Q: What does HSE06 + SOC give for 6R-CaGe2 (No. 166)?
A: The undoped Seebeck coefficient at 300 K in the density-of-states scattering model is 38 μV/K, the undoped Seebeck coefficient at 600 K in the density-of-states scattering model is 70 μV/K and the undoped Seebeck coefficient at 900 K in the density-of-states scattering model is 69 μV/K.